Simulation summary

At the r2SCAN+rVV10 level, ScZrBi2 (P-3m1, trigonal) shows a density of 8.52 g/cm³, an energy above competing phases of 26 meV/atom, a cohesive energy of 4.48 eV/atom and a states at Fermi level of 0.48 per eV per atom.

At the r2SCAN level, TiW2B4 (Pmma, orthorhombic) shows a density of 11.41 g/cm³, an energy above competing phases of 5 meV/atom, a cohesive energy of 7.16 eV/atom and a states at Fermi level of 0.28 per eV per atom.

At the optB86b-vdW level, 2H-vanadium(IV) selenide shows a density of 5.75 g/cm³, an energy above competing phases of -52 meV/atom and a states at Fermi level of 0.32 per eV per atom.

At the r2SCAN0 level, BaPd7ClF15 (R3) shows a density of 6.01 g/cm³ and an energy above competing phases of 50 meV/atom.